First-principles data

When CuAlS2 (I-42d) (temperature: 300) is calculated with Boltzmann equation in PET-MAD, on a structure that the potential relaxed and DFT didn't, the mean lattice thermal conductivity at 300 K by the Boltzmann equation in a learned potential is 5.14 W/(m K), the lattice thermal conductivity in its best direction at 300 K by the Boltzmann equation in a learned potential is 5.17 W/(m K), the lattice thermal conductivity in its worst direction at 300 K by the Boltzmann equation in a learned potential is 5.13 W/(m K), the ratio of the best direction's lattice thermal conductivity to the worst's at 300 K by the Boltzmann equation in a learned potential is 1.01, the mean lattice thermal conductivity with one isotope of each element at 300 K by the Boltzmann equation in a learned potential is 5.16 W/(m K) and the mean width of the phonons, as a share of their frequency, at 300 K by the Boltzmann equation in a learned potential is 2.9 %.

When Cs$_2$UO$_4$ (cesium uranate) (I4/mmm, #139) (temperature: 300) is calculated with Boltzmann equation in PET-OMat, on a structure that the potential relaxed and DFT didn't, the mean lattice thermal conductivity at 300 K by the Boltzmann equation in a learned potential is 3.31 W/(m K), the lattice thermal conductivity in its best direction at 300 K by the Boltzmann equation in a learned potential is 4.52 W/(m K), the lattice thermal conductivity in its worst direction at 300 K by the Boltzmann equation in a learned potential is 0.89 W/(m K), the ratio of the best direction's lattice thermal conductivity to the worst's at 300 K by the Boltzmann equation in a learned potential is 5.05, the mean lattice thermal conductivity with one isotope of each element at 300 K by the Boltzmann equation in a learned potential is 3.33 W/(m K) and the mean width of the phonons, as a share of their frequency, at 300 K by the Boltzmann equation in a learned potential is 3.3 %.

We ran Boltzmann equation in PET-MAD, on a structure that the potential relaxed and DFT didn't on Cs$_2$BaP$_6$ (P6/mmm, #191) (temperature: 300) and found that its mean lattice thermal conductivity at 300 K by the Boltzmann equation in a learned potential is 0.87 W/(m K), its lattice thermal conductivity in its best direction at 300 K by the Boltzmann equation in a learned potential is 1.43 W/(m K), its lattice thermal conductivity in its worst direction at 300 K by the Boltzmann equation in a learned potential is 0.60 W/(m K), its ratio of the best direction's lattice thermal conductivity to the worst's at 300 K by the Boltzmann equation in a learned potential is 2.41, its mean lattice thermal conductivity with one isotope of each element at 300 K by the Boltzmann equation in a learned potential is 0.88 W/(m K) and its mean width of the phonons, as a share of their frequency, at 300 K by the Boltzmann equation in a learned potential is 6.5 %.

When K$_4$CdBi$_2$ (R$\bar{3}$m, #166) (temperature: 300) is calculated with Boltzmann equation in PET-MAD, on a structure that the potential relaxed and DFT didn't, the mean lattice thermal conductivity at 300 K by the Boltzmann equation in a learned potential is 0.84 W/(m K), the lattice thermal conductivity in its best direction at 300 K by the Boltzmann equation in a learned potential is 0.91 W/(m K), the lattice thermal conductivity in its worst direction at 300 K by the Boltzmann equation in a learned potential is 0.71 W/(m K), the ratio of the best direction's lattice thermal conductivity to the worst's at 300 K by the Boltzmann equation in a learned potential is 1.28, the mean lattice thermal conductivity with one isotope of each element at 300 K by the Boltzmann equation in a learned potential is 0.84 W/(m K) and the mean width of the phonons, as a share of their frequency, at 300 K by the Boltzmann equation in a learned potential is 4.8 %.

When RbPdTlAs$_2$ (Cmcm, #63) (temperature: 300) is calculated with Boltzmann equation in PET-OMAD, on a structure that the potential relaxed and DFT didn't, the mean lattice thermal conductivity at 300 K by the Boltzmann equation in a learned potential is 0.40 W/(m K), the lattice thermal conductivity in its best direction at 300 K by the Boltzmann equation in a learned potential is 0.51 W/(m K), the lattice thermal conductivity in its worst direction at 300 K by the Boltzmann equation in a learned potential is 0.35 W/(m K), the ratio of the best direction's lattice thermal conductivity to the worst's at 300 K by the Boltzmann equation in a learned potential is 1.48, the mean lattice thermal conductivity with one isotope of each element at 300 K by the Boltzmann equation in a learned potential is 0.40 W/(m K) and the mean width of the phonons, as a share of their frequency, at 300 K by the Boltzmann equation in a learned potential is 7.1 %.

We ran Boltzmann equation in PET-MAD, on a structure that the potential relaxed and DFT didn't on Cs$_2$Zn$_{10}$P$_3$Br$_{13}$ (Cm, #8) (temperature: 300) and found that its mean lattice thermal conductivity at 300 K by the Boltzmann equation in a learned potential is 0.28 W/(m K), its lattice thermal conductivity in its best direction at 300 K by the Boltzmann equation in a learned potential is 0.30 W/(m K), its lattice thermal conductivity in its worst direction at 300 K by the Boltzmann equation in a learned potential is 0.26 W/(m K), its ratio of the best direction's lattice thermal conductivity to the worst's at 300 K by the Boltzmann equation in a learned potential is 1.16, its mean lattice thermal conductivity with one isotope of each element at 300 K by the Boltzmann equation in a learned potential is 0.29 W/(m K) and its mean width of the phonons, as a share of their frequency, at 300 K by the Boltzmann equation in a learned potential is 5.6 %.

We ran Boltzmann equation in PET-MAD (on a structure that the potential relaxed and DFT didn't) on Cd2SnSiAs4 (I-4) (temperature: 300, grain: 50) and found that its mean lattice thermal conductivity at 300 K by the Boltzmann equation in a learned potential is 6.70 W/(m K), its lattice thermal conductivity in its best direction at 300 K by the Boltzmann equation in a learned potential is 6.90 W/(m K), its lattice thermal conductivity in its worst direction at 300 K by the Boltzmann equation in a learned potential is 6.40 W/(m K), its ratio of the best direction's lattice thermal conductivity to the worst's at 300 K by the Boltzmann equation in a learned potential is 1.07, its mean lattice thermal conductivity with one isotope of each element at 300 K by the Boltzmann equation in a learned potential is 6.80 W/(m K) and its mean width of the phonons, as a share of their frequency, at 300 K by the Boltzmann equation in a learned potential is 1.1 %.

When LuAgO2 (P63/mmc) (temperature: 300) is calculated with Boltzmann equation in PET-MAD (on a structure that the potential relaxed and DFT didn't), the mean lattice thermal conductivity at 300 K by the Boltzmann equation in a learned potential is 16.20 W/(m K), the lattice thermal conductivity in its best direction at 300 K by the Boltzmann equation in a learned potential is 16.60 W/(m K), the lattice thermal conductivity in its worst direction at 300 K by the Boltzmann equation in a learned potential is 15.4 W/(m K), the ratio of the best direction's lattice thermal conductivity to the worst's at 300 K by the Boltzmann equation in a learned potential is 1.07, the mean lattice thermal conductivity with one isotope of each element at 300 K by the Boltzmann equation in a learned potential is 16.30 W/(m K) and the mean width of the phonons, as a share of their frequency, at 300 K by the Boltzmann equation in a learned potential is 1.6 %.

When RbZnAlP$_2$ (I$\bar{4}$m2, #119) (temperature: 300) is calculated with Boltzmann equation in PET-MAD, on a structure that the potential relaxed and DFT didn't, the mean lattice thermal conductivity at 300 K by the Boltzmann equation in a learned potential is 3.61 W/(m K), the lattice thermal conductivity in its best direction at 300 K by the Boltzmann equation in a learned potential is 4.66 W/(m K), the lattice thermal conductivity in its worst direction at 300 K by the Boltzmann equation in a learned potential is 1.49 W/(m K), the ratio of the best direction's lattice thermal conductivity to the worst's at 300 K by the Boltzmann equation in a learned potential is 3.12, the mean lattice thermal conductivity with one isotope of each element at 300 K by the Boltzmann equation in a learned potential is 3.65 W/(m K) and the mean width of the phonons, as a share of their frequency, at 300 K by the Boltzmann equation in a learned potential is 2.1 %.

When AuCo2NaO4 (P-6m2, #187) (temperature: 300) is calculated with Boltzmann equation in PET-MAD (on a structure that the potential relaxed and DFT didn't), the mean lattice thermal conductivity at 300 K by the Boltzmann equation in a learned potential is 41.00 W/(m K), the lattice thermal conductivity in its best direction at 300 K by the Boltzmann equation in a learned potential is 58.20 W/(m K), the lattice thermal conductivity in its worst direction at 300 K by the Boltzmann equation in a learned potential is 6.60 W/(m K), the ratio of the best direction's lattice thermal conductivity to the worst's at 300 K by the Boltzmann equation in a learned potential is 8.85, the mean lattice thermal conductivity with one isotope of each element at 300 K by the Boltzmann equation in a learned potential is 41.00 W/(m K) and the mean width of the phonons, as a share of their frequency, at 300 K by the Boltzmann equation in a learned potential is 0.7 %.

When Ca$_2$CuNSe (P4/mmm, #123) (temperature: 300) is calculated with Boltzmann equation in PET-MAD, on a structure that the potential relaxed and DFT didn't, the mean lattice thermal conductivity at 300 K by the Boltzmann equation in a learned potential is 6.72 W/(m K), the lattice thermal conductivity in its best direction at 300 K by the Boltzmann equation in a learned potential is 10.53 W/(m K), the lattice thermal conductivity in its worst direction at 300 K by the Boltzmann equation in a learned potential is 4.82 W/(m K), the ratio of the best direction's lattice thermal conductivity to the worst's at 300 K by the Boltzmann equation in a learned potential is 2.19, the mean lattice thermal conductivity with one isotope of each element at 300 K by the Boltzmann equation in a learned potential is 6.96 W/(m K) and the mean width of the phonons, as a share of their frequency, at 300 K by the Boltzmann equation in a learned potential is 1.7 %.

When ThP$_2$Se$_6$ (P4$_2$/m, #84) (temperature: 300) is calculated with Boltzmann equation in PET-MAD, on a structure that the potential relaxed and DFT didn't, the mean lattice thermal conductivity at 300 K by the Boltzmann equation in a learned potential is 1.13 W/(m K), the lattice thermal conductivity in its best direction at 300 K by the Boltzmann equation in a learned potential is 1.35 W/(m K), the lattice thermal conductivity in its worst direction at 300 K by the Boltzmann equation in a learned potential is 1.03 W/(m K), the ratio of the best direction's lattice thermal conductivity to the worst's at 300 K by the Boltzmann equation in a learned potential is 1.31, the mean lattice thermal conductivity with one isotope of each element at 300 K by the Boltzmann equation in a learned potential is 1.14 W/(m K) and the mean width of the phonons, as a share of their frequency, at 300 K by the Boltzmann equation in a learned potential is 1.8 %.

We ran Boltzmann equation in PET-OMAD, on a structure that the potential relaxed and DFT didn't on Cs$_3$Li$_3$BiSb (R3m, #160) (temperature: 300) and found that its mean lattice thermal conductivity at 300 K by the Boltzmann equation in a learned potential is 0.50 W/(m K), its lattice thermal conductivity in its best direction at 300 K by the Boltzmann equation in a learned potential is 0.56 W/(m K), its lattice thermal conductivity in its worst direction at 300 K by the Boltzmann equation in a learned potential is 0.39 W/(m K), its ratio of the best direction's lattice thermal conductivity to the worst's at 300 K by the Boltzmann equation in a learned potential is 1.42, its mean lattice thermal conductivity with one isotope of each element at 300 K by the Boltzmann equation in a learned potential is 0.51 W/(m K) and its mean width of the phonons, as a share of their frequency, at 300 K by the Boltzmann equation in a learned potential is 6.2 %.

When chernovite (yttrium arsenate) (temperature: 300) is calculated with Boltzmann equation in PET-MAD, on a structure that the potential relaxed and DFT didn't, the mean lattice thermal conductivity at 300 K by the Boltzmann equation in a learned potential is 13.98 W/(m K), the lattice thermal conductivity in its best direction at 300 K by the Boltzmann equation in a learned potential is 20.27 W/(m K), the lattice thermal conductivity in its worst direction at 300 K by the Boltzmann equation in a learned potential is 10.84 W/(m K), the ratio of the best direction's lattice thermal conductivity to the worst's at 300 K by the Boltzmann equation in a learned potential is 1.87, the mean lattice thermal conductivity with one isotope of each element at 300 K by the Boltzmann equation in a learned potential is 14.01 W/(m K) and the mean width of the phonons, as a share of their frequency, at 300 K by the Boltzmann equation in a learned potential is 1.1 %.

When Na$_2$CaPbO$_4$ (P2/m, #10) (temperature: 300) is calculated with Boltzmann equation in PET-MAD (on a structure that the potential relaxed and DFT didn't), the mean lattice thermal conductivity at 300 K by the Boltzmann equation in a learned potential is 4.20 W/(m K), the lattice thermal conductivity in its best direction at 300 K by the Boltzmann equation in a learned potential is 5.80 W/(m K), the lattice thermal conductivity in its worst direction at 300 K by the Boltzmann equation in a learned potential is 2.60 W/(m K), the ratio of the best direction's lattice thermal conductivity to the worst's at 300 K by the Boltzmann equation in a learned potential is 2.25, the mean lattice thermal conductivity with one isotope of each element at 300 K by the Boltzmann equation in a learned potential is 4.20 W/(m K) and the mean width of the phonons, as a share of their frequency, at 300 K by the Boltzmann equation in a learned potential is 3.8 %.

When InF$_3$ (indium fluoride) (R$\bar{3}$c, #167) (temperature: 300) is calculated with Boltzmann equation in PET-MAD, on a structure that the potential relaxed and DFT didn't, the mean lattice thermal conductivity at 300 K by the Boltzmann equation in a learned potential is 4.79 W/(m K), the lattice thermal conductivity in its best direction at 300 K by the Boltzmann equation in a learned potential is 6.83 W/(m K), the lattice thermal conductivity in its worst direction at 300 K by the Boltzmann equation in a learned potential is 3.77 W/(m K), the ratio of the best direction's lattice thermal conductivity to the worst's at 300 K by the Boltzmann equation in a learned potential is 1.81, the mean lattice thermal conductivity with one isotope of each element at 300 K by the Boltzmann equation in a learned potential is 4.79 W/(m K) and the mean width of the phonons, as a share of their frequency, at 300 K by the Boltzmann equation in a learned potential is 4.0 %.